DFT results

Ti4Mo3 (C2/m), (100) surface, 9.5 Å film by GGA-PBEsol -> work function 3.69 eV
Hf2Ge(101) surface (I4/mcm), 6.1 Å thick layer by DFT-LDA -> work function 3.41 eV